First-principles data

CH3F adsorbed on bare Mo(110), coverage 0.89 per nm², intact by rev-vdW-DF2 → shortest F-Mo bond length between adsorbate and surface 2.42 angstrom